{"formula": "LuAlSi", "sg": "Cmcm", "xc": "r2SCAN", "mean interband ε2 from 800 to 2500 nm": 24}
{"formula": "MgCoGe2", "sg": "Cmcm", "xc": "r2SCAN", "mean interband ε2 from 800 to 2500 nm": 21}